First-principles data

At the r2SCAN ΔSCF on r2SCAN+rVV10 geometries level, a Cl atom (in Cl2Si; bonded to Si) of reacted Si2Cl6 (split into Cl2Si (on Ir and O), Cl3OSi (with O from the slab, on Ir) and Cl (on Ir)) on (111) surface of iridium with 25% of its fcc hollows occupied by oxygen in a 2×2 superstructure (surface coverage 0.98 nm⁻²) (remark: its lab check passed, but had no case like this; other products may be lower) shows a core-level Cl 2p3/2 binding energy (from the Fermi level, calibrated to one measured line) of 198.74 eV. At the PBEsol on HSE06 geometries level, O-site N paired with an O vacancy defect in HfO2 (space group Pca2_1) (charge 0, spin 1/2, on the O site with 3 Hf at a mean 2.10 Å and the O site with 4 Hf at a mean 2.18 Å, about C1 symmetry, nucleus: Hf with 6 O at 2.06 to 2.26 Å and 1 N at 2.14 Å, 6.39 Å from the atom with the most spin) (remark: the electron may be partly the host's own) shows a net spin on the atom (in its Voronoi cell) of 0.011 electrons. According to r2SCAN on r2SCAN+rVV10 geometries, one NH3 molecule in low-density amorphous form of SiO2 (most favorable site in one cell, center to nearest glass atom 2.32 Å before insertion, shortest contact after insertion 1.94 Å for H–O) (remark: not checked against measurements; the glass is a bond-switching model) has a solution energy (from the free gas, negative if bound) of -0.48 eV. At the harmonic transition-state theory on r2SCAN+rVV10//rev-vdW-DF2 level, the step Si2H6* + Br* → SiH3SiH2* + HBr* on TaSi2(10-12) with Si termination (remark: the same calculation in rev-vdW-DF2 missed its lab check on barriers; an adsorbate has partly split) shows a log10 of the forward rate constant in s⁻¹ (200 °C, per site at unit coverages) of -3.0, a log10 of the forward rate constant in s⁻¹ (300 °C, per site at unit coverages) of 0.0 and a log10 of the forward rate constant in s⁻¹ (400 °C, per site at unit coverages) of 2.0. At the r2SCAN level, cubic (B1) GaN with 12.5% Zn on the cation sublattice and 4.17% compensating vacancies on the N sublattice (fully relaxed, single Ga42Zn6N46 SQS) (remark: not checked against measurements) shows a lattice constant a of 4.255 Å. At the B3LYP-D4/C-PCM level, the aqueous cleavage of the Zr-O bond of Zr(OH)3-OSi(OH)3 (a cluster model of a silicate of Zr) by water (hydrolysis in pure water, 3 additional explicit water molecules) (remark: this method missed its lab check; the metal has fewer neighbors than in many solids, so may react far more easily than its film; the metal may hold too few waters; ωB97M-V's barriers on metals are below measured ones; forms with a further bridge, which can be much lower, were left out) shows a Gibbs energy rise at 25 °C (between the two points that set ωB97M-V's barrier) of 49.8 kJ/mol. At the transition-state theory on optB88-vdW//r2SCAN+rVV10 level, the reaction C6H11* + H2 → C6H12 + H* at a full inhibitor layer of 3-hexyne (bound by hexyne + H* → C6H11*; 3.0 per nm²) on hydroxylated m-ZrO2(-111) with 4.5 × 10¹⁴ bridging OH/cm² (surface cell area 1.33 nm², p = 10 Pa) (remark: r2SCAN+rVV10 missed its lab check on layers' densities and losses; the adsorbed and transition states count from slightly different forms of the surface; the reference surface relaxed to a lower form; with estimated vibrations) shows a log10 of the rate constant of the reaction from the adsorbed state in s⁻¹ (250 °C) of -14.6. According to ωB97M-V//ωB97X-D3(BJ), the gas-phase dissociative ionization e⁻ + SiCl3(OPh) → SiCl3 + OPh⁺ + 2 e⁻ (remark: not checked against measurements) has a thermochemical threshold energy at 0 K of 12.80 eV. At the BEEF-vdW on rev-vdW-DF2 geometries level, an ordered monolayer of the amine C10H6F17N (R-NH2 → RNH2*, R = 1H,1H,2H,2H-perfluorodecyl) on bare Cu2O(111) (3.23 molecules per nm², 1 per cell) (remark: this kind of calculation missed its lab check; such changes were mostly too negative; a non-stoichiometric surface may be more stable; includes a rearrangement of the surface) shows a change in work function on coating (the step in the vacuum level, with no band bending) of -1.72 eV. According to r2SCAN+rVV10, the ligand transfer F* + Hhfac → hfac* + HF, which hands hfac to a top Hf atom (originally bonded to 6 F) on amorphous form of HfF4 (simulation cell with a 1.39 nm² cross-section parallel to the surface) (remark: this method missed its lab check on barriers; a lower path may exist; one site of one small amorphous model; the product has a lower form; the saddle may be that of another motion) has an overall barrier (largest rise from any state to a later one, desorption included) of 2.04 eV. According to ωB97M-V/SMD//B3LYP-D4, the second transition state in the aqueous cleavage of the Si-O bond of SiF3-OSi(NH2)3 (a cluster model of silicon oxynitride) by OH⁻ (3 further explicit waters, etchant at 1 mol/L, associative path; at this point: 2 H transfers) has a Si-O Wiberg bond order (bond to the leaving group) of 0.71, an intrinsic atomic orbital charge on the central Si of 2.02 e and an intrinsic atomic orbital charge on the leaving O of -1.03 e. At the PBE0-D3(BJ)//ωB97X-D3(BJ) level, the gas-phase dissociative electron attachment e⁻ + AlCl(NMe2)2 → Al(NMe2)2⁻ + Cl (remark: not checked against measurements) shows a thermochemical threshold energy at 0 K of 4.02 eV.